[r2SCAN+rVV10] Cs2CaAg2(SCN)6·2H2O (No. 14): hole band mass in a direction inclined at 5° to [001] = 1.4 m_0, hole effective mass at 5° from the a* axis = 14 m_0, hole mass along the b-axis = 30 m_0